Formula  Case  Functional  Remark  NQCC C_Q for ¹⁷O [MHz]
low-density non-crystalline InGaZnO4 (mass density 5.53 g/cm³)  O atom (bonded to 1 In, 1 Ga and 1 Zn; 2.44 Å from the defect) at an O vacancy holding one H (charge -1; as H on metal; the missing O was bonded to 1 Ga and 2 Zn; nearest metals Ga at 1.6 Å, Zn at 2.4 Å, Zn at 2.8 Å, Zn at 3.3 Å and Ga at 3.3 Å)  LAK on r²SCAN geometries  such values missed their lab check; a learned potential made the glass; metals trap two of the electrons, and in HSE06 such forms are almost never as stable as charge +1  4.01